First-principles data

1. orthorhombic aluminium monosulfide [Pnnm]: DFT-r2SCAN net magnetic moment μ 0.00 Bohr magnetons per atom
2. triclinic Cs2SnTe3 [P-1], temperature: 300: Boltzmann equation in the hybrid HSE06 mean relative phonon linewidth at room temperature (BTE, HSE06) 9.39 %
3. orthorhombic Li2Ca6Sc4O11 [Pmmm]: r2SCAN, for the best-conducting or the mean polarisation (remark: above a zero of ε1 at 0.58 eV that is too damped to count) ħω_p of the lowest plasmon (most conductive polarisation or polarisation average) 12.86 eV
4. cubic MnCo6Ni [Fm-3m]: DFT-r2SCAN net magnetic moment μ 1.93 Bohr magnetons per atom
5. trigonal KCu3Se2 [P-3m1]: r2SCAN+rVV10 bulk modulus B 23 GPa
6. monoclinic Ba4SrCo2N4 [P2_1/c]: DFT-r2SCAN bulk modulus B 44 GPa
7. tetragonal TaReSi4 [P4/mmm]: DFT-r2SCAN bulk modulus B 218 GPa
8. triclinic KNaNi2O4 [P1]: r2SCAN+U bulk modulus B 58 GPa